First-principles data

compound	case	functional	remark	adiabatic electron affinity E_ea [eV]	vertical detachment energy (VDE) of the anion [eV]
gaseous Al(nPr)Cl2	name: dichloro(propyl)aluminium	B2GP-PLYP-D3(BJ)//ωB97X-D3(BJ)	not checked against measurements	0.82	1.91